DFT results

formula, case, functional, net atomic charge from Bader analysis for one Si atom 3.2 Å from the center of the defect [e], net atomic charge from Bader analysis for one Si atom 3.5 Å from the center of the defect [e], mean Bader charge on 2 C atoms at 3.9 Å from the defect centre [e], net atomic charge from Bader analysis for one Si atom 4.2 Å from the center of the defect [e], net atomic charge from Bader analysis for one C atom 4.4 Å from the center of the defect [e]
4H-carborundum, "B(C)–O(C) pair, 4H, q = -1, C site (4 × Si at 1.89 Å)", r2SCAN meta-GGA, 2.02, 2.49, -2.75, 2.73, -2.66